Computed values

compound, system, theory, remark, work function [eV]
HfSeTe, "2D sheet, using the WSeTe cell parameters", LDA, doubtful, 4.6